YLuAu4O8 [I-4] by SevenNet-l3i5 (machine-learned potential) -> formation enthalpy -1.36 eV per atom
YCo2As2 [I4/mmm] by PET-OMat-S (machine-learned potential) -> elastic constant C44 54.22 GPa, ν_H 0.283, longitudinal sound velocity v_l (polycrystalline) 5.091 km/s, S-wave velocity of the polycrystalline material 2.801 km/s, Θ_D (elastic) 369.5 K
PbGe11Si2 [R3m] by r2SCAN -> theoretical density 5.345 g cm⁻³, mean nearest-neighbour distance 2.457 Å, cell length a 4.045 Å, c lattice constant 69.88 Å, Pb-site bond length averaged over the 4 nearest neighbours 2.644 Å
Co3CuNi4 [Cm], +3% biaxial strain in the (001) plane by EAM (force field) -> volume 11.5 Å³/atom
Ni2PtSi [Pmma] by r2SCAN (remark: doubtful: the cell's symmetry or starting geometry may have kept it from a lower structure) -> volume 11.9 Å³/atom
Mg5TeSe4 [Immm], +1% (100) biaxial strain by r2SCAN -> volume 21.9 Å³/atom
SrSnOSe2 [P2_12_12_1] by r2SCAN -> harmonic average of the effective mass of holes over crystal directions 0.759 m₀
TiCr2S6 [C2/m], -1.5% uniaxial strain along [010] by r²SCAN+rVV10 -> near-Fermi-level density of states (DOS, window half-width ≈ 0.2 eV) 0.383 states/eV per atom, spin polarization near the Fermi level 54.28 %, largest single-site spin moment (m_max) 2.515 μB, strain energy 1.420 meV per atom, stress along the uniaxial loading direction (positive for tension) -1.742 GPa
Ba2UMnS6 [Fm-3m] by TASK -> net magnetization 0.50 μB per atom
AuNdO2 [R-3m] by SevenNet-0 (machine-learned potential) -> elastic constant C11 192.8 GPa, elastic constant C12 194.3 GPa, elastic constant C13 93.68 GPa, elastic constant C33 96.90 GPa, elastic constant C44 -115.1 GPa
SnGe4S3Te2 [R3m], +2.4% biaxial strain parallel to (0001), zero out-of-plane strain by PET-OMAD-S (machine-learned potential) -> strain energy 9.161 meV per atom, average in-plane stress (σ_xx + σ_yy)/2 (tensile > 0) 2.552 GPa
NaAlGeSe4 [I-4], using the AgAlGeSe4 cell parameters by HSEsol -> calculated electronic band gap 2.69 eV